Task: estimate the PBEsol result for a single platinum atom on the (110) face of tantalum (remark: the same calculation in r2SCAN+rVV10 missed its lab check on barriers).
Answer: hopping diffusion barrier in the easiest direction 0.671 eV

Q: What does r2SCAN+rVV10 give for Cu/Cu(100), single adatom (remark: this method missed its lab check on barriers)?
A: The hopping diffusion barrier in the easiest direction is 0.624 eV and the barrier for exchange with a surface atom is 0.918 eV.

Task: estimate the PBEsol result for a single Ru atom adsorbed on the Mo(110) surface at a biaxial tensile strain of 1.5% (remark: not checked against measurements).
Answer: hopping diffusion barrier in the easiest direction 0.728 eV

Task: estimate the RPBE result for a single Ru adatom on Ru(0001) with Co in a quarter of its top layer (remark: not checked against measurements; the added element's arrangement is assumed).
Answer: hopping diffusion barrier in the easiest direction 0.581 eV

Q: What does r2SCAN+rVV10 give for a single titanium atom on the (111) face of silver (remark: this method missed its lab check on barriers)?
A: The hopping diffusion barrier in the easiest direction is 0.026 eV.

Q: What does rev-vdW-DF2 give for a single Rh adatom on bare TiC(100) (remark: the same calculation in r2SCAN+rVV10 missed its lab check on barriers)?
A: The hopping diffusion barrier in the easiest direction is 0.213 eV.

Q: What does HSE06//r2SCAN+rVV10 give for a single Au adatom on monolayer MoS2 (remark: the same calculation in r2SCAN+rVV10 missed its lab check on barriers)?
A: The hopping diffusion barrier in the easiest direction is 0.070 eV.

Task: estimate the HSE06//r2SCAN+rVV10 result for a single Rh adatom on Si(111), with one H on each top Si atom (remark: the same calculation in r2SCAN+rVV10 missed its lab check on barriers; it lies within the top layers, so is no ordinary adatom; may depend on the cell and k-mesh).
Answer: hopping diffusion barrier in the easiest direction 0.898 eV

Q: What does PBEsol give for a single W adatom on W(100) (remark: the same calculation in r2SCAN+rVV10 missed its lab check on barriers; probably depends on the cell's size)?
A: The hopping diffusion barrier in the easiest direction is 1.920 eV and the barrier for exchange with a surface atom is 2.009 eV.

Task: estimate the HSE06//r2SCAN+rVV10 result for a single N adatom on clean GaN(10-10) (remark: the same calculation in r2SCAN+rVV10 missed its lab check on barriers; the adatom is metastable, as it's lower once it enters or rearranges the surface).
Answer: hopping diffusion barrier in the easiest direction 1.616 eV

Q: What does RPBE give for an isolated Co adatom on Co(0001) with 0.25 ML of Mg substituted into the surface layer (remark: not checked against measurements; the added element's arrangement is assumed)?
A: The hopping diffusion barrier in the easiest direction is 1.048 eV and the barrier for exchange with a surface atom is 1.383 eV.

Q: What does RPBE give for a single Cu adatom on two layers of pseudomorphic Ru on Ir(111) (remark: not checked against measurements; the added element's arrangement is assumed)?
A: The hopping diffusion barrier in the easiest direction is 0.096 eV.

Q: What does HSE06//r2SCAN+rVV10 give for W_1/α-Al2O3(0001) (adatom on the bare support) (remark: the same calculation in r2SCAN+rVV10 missed its lab check on barriers; assumes that the spin changes freely along the path)?
A: The hopping diffusion barrier in the easiest direction is 0.783 eV.

Q: What does r2SCAN+rVV10 give for a single H adatom on clean TiN(100) (remark: this method missed its lab check on barriers; the program warned about an electronic state)?
A: The hopping diffusion barrier in the easiest direction is 0.573 eV.

Q: What does RPBE give for an isolated Rh adatom on Rh(111) with 0.25 ML of Ni substituted into the surface layer (remark: not checked against measurements; the program warned about an electronic state; functionals disagree on its spin; the added element's arrangement is assumed)?
A: The hopping diffusion barrier in the easiest direction is 0.182 eV.

Task: estimate the PBEsol result for a single Mo adatom on Pd(111) (remark: the same calculation in r2SCAN+rVV10 missed its lab check on barriers; functionals disagree on its spin).
Answer: hopping diffusion barrier in the easiest direction 0.103 eV

Q: What does r2SCAN+rVV10 give for a single Ir adatom on bare NiSi(010), in the setting Pnma, whose b is the shortest axis (remark: this method missed its lab check on barriers; the adatom is metastable, as it's lower once it enters or rearranges the surface; probably depends on the cell's size; the thin slab distorts; the surface is metastable, as it has a lower form)?
A: The hopping diffusion barrier in the easiest direction is 1.832 eV and the hopping diffusion barrier in the second easiest direction is 3.136 eV.

Q: What does RPBE give for a single iridium atom on the (111) face of nickel (remark: the same calculation in r2SCAN+rVV10 missed its lab check on barriers)?
A: The hopping diffusion barrier in the easiest direction is 0.055 eV.

Q: What does PBEsol give for a single tantalum atom on the (0001) face of titanium (remark: the same calculation in r2SCAN+rVV10 missed its lab check on barriers; the program warned about an electronic state)?
A: The hopping diffusion barrier in the easiest direction is 0.064 eV.

Q: What does RPBE give for a single Ni adatom on θ-TaN(0001), with a full layer of NH in the places of the next N (remark: the same calculation in r2SCAN+rVV10 missed its lab check on barriers; an idealized termination)?
A: The hopping diffusion barrier in the easiest direction is 0.584 eV.

Q: What does rev-vdW-DF2 give for the W monomer on monolayer MoSe2 (remark: the same calculation in r2SCAN+rVV10 missed its lab check on barriers; the adatom is metastable, as it's lower once it enters or rearranges the surface; it may sink or react before it hops)?
A: The hopping diffusion barrier in the easiest direction is 0.479 eV.

Task: estimate the HSE06//r2SCAN+rVV10 result for a single W adatom on bare MgO(100) (remark: the same calculation in r2SCAN+rVV10 missed its lab check on barriers; assumes that the spin changes freely along the path).
Answer: hopping diffusion barrier in the easiest direction 0.822 eV

Q: What does r2SCAN+rVV10 give for a single Ir adatom on graphene (remark: this method missed its lab check on barriers)?
A: The hopping diffusion barrier in the easiest direction is 0.090 eV.

Q: What does PBEsol give for Pt/Pt(110), single adatom (remark: the same calculation in r2SCAN+rVV10 missed its lab check on barriers)?
A: The hopping diffusion barrier in the easiest direction is 1.092 eV, the hopping diffusion barrier in the second easiest direction is 1.795 eV and the barrier for exchange with a surface atom is 0.871 eV.